Computed values

SrNiSi2(10-10) slab in R-3m, No. 166, 5.6 Å film; r²SCAN+rVV10; work function Φ: 3.45 eV
SrSnS2 in Pmn21, (100) surface, 6.2 Å film; r2SCAN (remark: doubtful); work function Φ: 3.30 eV
CrB-type YGe in Cmcm, (110) surface, 7.9 Å film; optB88-vdW; work function Φ: 2.65 eV
W2CoNi(010) slab in C2/m, No. 12, 5.5 Å film; PBEsol; work function Φ: 4.14 eV
PdAuIn(11-20) slab in R-3m, No. 166, 6.6 Å film; PBEsol; work function Φ: 4.57 eV
MgAl2B6, thin film exposing the (10-10) face, about 14 Å thick ({11-20} on the underlying hexagonal axes); HSE06 (remark: doubtful); work function Φ: 5.14 eV
WCo(11-20) slab in R-3m, No. 166, 5.4 Å film; optB88-vdW; work function Φ: 3.98 eV
Sc3NiCu2(010) slab in Cmmm, No. 65, 20.2 Å film; HSE06; work function Φ: 3.48 eV
LaY5Al4(110) slab in P4/mmm, No. 123, 5.0 Å film; HSE06; work function Φ: 2.96 eV
TiCo in Pnma, (100) surface, 5.2 Å film; r2SCAN; work function Φ: 3.38 eV
Au3Sn2Bi(010) slab in P21/m, No. 11, 8.4 Å film; PBEsol; work function Φ: 4.22 eV
BaPt2CuGa4(10-10) slab in R-3m, No. 166, 3.7 Å film; r2SCAN; work function Φ: 4.04 eV